First-principles data

- PdTi6Sb [#200]: PBEsol+DMFT largest lasting moment of a d shell in the paramagnet 0.182 μB, largest instantaneous moment of a d shell 1.678 μB
- MoSi2O6 [#15], neutral Si on the Mo site, 36-site supercell: PBEsol+DMFT largest lasting moment of a d shell in the paramagnet 0.714 μB, largest instantaneous moment of a d shell 1.662 μB
- Heusler GaMnCo2 [#225]: PBEsol+DMFT largest lasting moment of a d shell in the paramagnet 3.299 μB, largest instantaneous moment of a d shell 3.510 μB
- θ-manganese mononitride: PBEsol+DMFT largest lasting moment of a d shell in the paramagnet 3.710 μB, largest instantaneous moment of a d shell 3.887 μB
- L12 Pd3Fe, Ta incorporated on the Pd sublattice, 1 in every 24 substituted: PBEsol+DMFT largest lasting moment of a d shell in the paramagnet 2.932 μB, largest instantaneous moment of a d shell 3.042 μB
- NiWO4 (nickel tungstate) [#14], (010) surface plane, 9.3 Å thin film: PBEsol+DMFT largest lasting moment of a d shell in the paramagnet 1.869 μB, largest instantaneous moment of a d shell 1.911 μB
- Cr5MgSe8 [#119], S incorporated on the Se sublattice (next to 4 Cr), 1 in every 16 substituted: PBEsol+DMFT largest lasting moment of a d shell in the paramagnet 4.140 μB, largest instantaneous moment of a d shell 4.251 μB
- W4VTiN6 [#6]: PBEsol+DMFT largest lasting moment of a d shell in the paramagnet 0.206 μB, largest instantaneous moment of a d shell 1.736 μB
- AgMn2Hf3 (110) [#123], 4.4 Å thin film: PBEsol+DMFT largest lasting moment of a d shell in the paramagnet 1.156 μB, largest instantaneous moment of a d shell 2.248 μB, mass enhancement of the quasiparticles 1.923
- PbFe2Sr3O9 [#164]: PBEsol+DMFT largest lasting moment of a d shell in the paramagnet 3.762 μB, largest instantaneous moment of a d shell 3.922 μB
- Al2FeMn (110) [#225], 6.1 Å thin film: PBEsol+DMFT largest lasting moment of a d shell in the paramagnet 3.006 μB, largest instantaneous moment of a d shell 3.250 μB
- NbTa2Hf3C6 [#164], neutral vacant Hf site (site 1 of 2), 36-site supercell: PBEsol+DMFT largest lasting moment of a d shell in the paramagnet 0.055 μB, largest instantaneous moment of a d shell 1.632 μB